Within r²SCAN, Zr5S9F2 (C2/m) is found to have a theoretical bandgap energy of 1.1 eV.